Simulation summary

Task: estimate the HSE result for a Ge atom (bonded to 4 O at 1.74 to 1.77 Å; 4.8 Å into the amorphous GeO2 from the interface) in a stack of Ge(001)–GeO2 interface model 2 (remark: one small model of the interface).
Answer: ground-state IAO charge of Ge 1.66 e